When MnFe6In5O18 (space group Pnnm) is calculated with r²SCAN+U+rVV10, the magnetization M is 0.00 μ_B/atom.

When C3Mo2Ta2 (space group I4/mmm) is calculated with r2SCAN meta-GGA, the density ρ is 11.82 g cm⁻³, the cohesive energy per atom is 7.56 eV/atom and the DOS at E_F is 0.338 per eV per atom.

We ran r2SCAN meta-GGA on BaMoO6Sn (space group Pc) and found that its density ρ is 5.32 g cm⁻³, its energy relative to the most stable decomposition products is 104 meV atom⁻¹ and its cohesive energy per atom is 5.47 eV/atom.

When C5H4 (space group P21/m) is calculated with HSE06 hybrid DFT, the theoretical E_g is 5.11 eV.

We ran r2SCAN meta-GGA on FeMoSi (space group P-62m) and found that its highest magnetic moment on any atom is 2.31 μB, its μ_0M is 0.78 T, its abs((N_↑ − N_↓)/(N_↑ + N_↓)) at E_F is 6 % and its lowest energy among non-FM spin configurations, referenced to FM is 4.6 meV per magnetic atom.

We ran r²SCAN+U on In2Na2NiO5 (space group R3m) and found that its average volume per atom is 11.8 Å³ per atom.

When GeMo2N4 (space group Amm2) is calculated with r2SCAN meta-GGA, the average volume per atom is 11.4 Å³ per atom.

We ran r²SCAN+U on O3SiV (space group R-3) and found that its density ρ is 4.61 g cm⁻³ and its energy relative to the most stable decomposition products is 110 meV atom⁻¹.

We ran r²SCAN+rVV10 on Ni2S4Zr (space group Cmmm) and found that its enthalpy of formation is -0.94 eV/atom.

When Ni5Sr (space group P6/mmm) is calculated with r2SCAN meta-GGA, the density ρ is 7.46 g cm⁻³, the energy relative to the most stable decomposition products is 42 meV atom⁻¹, the cohesive energy per atom is 4.16 eV/atom and the DOS at E_F is 0.90 per eV per atom.

When MgBePN3 (space group Cc) is calculated with r2SCAN meta-GGA, the enthalpy of formation is -1.05 eV/atom.

We ran r²SCAN+rVV10 on InO3Sb (space group C2) and found that its theoretical smallest direct band-gap energy E_g,dir is 2.58 eV.

When HgKP (space group P63/mmc) is calculated with HSE06 with spin-orbit coupling, the theoretical E_g is 0.00 eV.

When AlGeMn6Ti4 (space group P-3m1) is calculated with DFT (PBEsol), the bulk modulus B_0 is 208 GPa.

We ran r2SCAN meta-GGA on As2Mn2Ni (space group P-4m2) and found that its rigidity modulus is 45 GPa and its E-modulus is 115 GPa.

We ran r2SCAN meta-GGA on a (100) slab of N3TaZr (space group Pnma) and found that its ionization potential is 5.60 eV.

We ran r²SCAN+U+rVV10 on CrO6Sn2 (space group P21/c) and found that its average volume per atom is 11.1 Å³ per atom.

We ran a learned potential, on a structure that the potential relaxed and DFT didn't on Lu4Mn3Ga4Al (space group R3m) and found that its V_MLIP (MLIP-relaxed geometry, not DFT-relaxed) is 18.36 Å³ per atom, its formation energy from a machine-learning potential on its own relaxed structure without DFT relaxation is -0.380 eV/atom and its energy relative to competing phases from a machine-learning potential, on a geometry optimized with the potential but not with DFT is 108 meV atom⁻¹.

We ran r²SCAN+rVV10 on Bi2Mg3O7 (space group P-1) (spin-paired calculation) and found that its average volume per atom is 12.1 Å³ per atom.

When MgMo2N4Zn (space group P-3m1) is calculated with r2SCAN meta-GGA, the rigidity modulus is 149 GPa and the E-modulus is 378 GPa.

When InNZr (space group P3m1) is calculated with r2SCAN meta-GGA, the enthalpy of formation is -1.28 eV/atom.

When BaCo2O3 (space group Cmc21) is calculated with r²SCAN+U, the density ρ is 5.60 g cm⁻³ and the energy relative to the most stable decomposition products is 12 meV atom⁻¹.

When B2Y3 (space group Pmma) is calculated with r2SCAN meta-GGA, the highest magnetic moment on any atom is 0.34 μB, the μ_0M is 0.00 T, the abs((N_↑ − N_↓)/(N_↑ + N_↓)) at E_F is 0.00 % and the lowest energy among non-FM spin configurations, referenced to FM is -11 meV per magnetic atom.

When Au2O6Ru (space group P42/mnm) is calculated with r2SCAN meta-GGA, the highest magnetic moment on any atom is 1.00 μB, the μ_0M is 0.00 T, the abs((N_↑ − N_↓)/(N_↑ + N_↓)) at E_F is 0.00 % and the lowest energy among non-FM spin configurations, referenced to FM is -6 meV per magnetic atom.